BaSrSiS₄ in P2₁/m, monoclinic / HSE06 / theoretical Eg: 4.0 eV
Hf₄Zr₃N₈ in C2/m, monoclinic / r2SCAN / visible light transmittance of a 10 nm film: 80 % / spectral extent of optical hyperbolicity: 0.00 eV / interband ε2 averaged over 800–2500 nm: 3.5